{"formula": "CuRuLiSi", "sg": "R-3m, #166", "xc": "DFT-r2SCAN", "ΔHf [eV/atom]": -0.32}
{"formula": "mercuric chromate (HgCrO4)", "sg": "I4_1/amd, #141", "xc": "r2SCAN+rVV10", "ΔHf [eV/atom]": -1.31}
{"formula": "Hg2Ti2C", "sg": "P-3m1, #164", "xc": "DFT-PBEsol", "ΔHf [eV/atom]": -0.57}
{"formula": "ordered BiBr0.5Cl2.5", "sg": "C2, #5", "xc": "r2SCAN+rVV10", "ΔHf [eV/atom]": -1.13}